r2SCAN+rVV10 run on bare Ru(0001) surface, reaction Ru(dmbd)(CO)3 → C9H9O3Ru* + H* (dissociative adsorption; dmbd = 2,3-dimethylbutadiene), surface cell area 1.01 nm² finished: Bader charge of the reacting Ru atom at the transition state = 0.07 e, Bader charge of the reacting C atom at the transition state = -0.15 e, Bader charge of the reacting H atom at the transition state = -0.06 e